DFT results

Formula & Symmetry & Theory & Result \\
\hline
K5NaS3 & P-62m, No. 189 & DFT-r2SCAN & ΔEf -1.08 eV/atom \\
Pb2ZrTiO6 & P4/mmm, No. 123 & DFT (LDA) & mh* (harmonic average over directions) 0.425 m_0 \\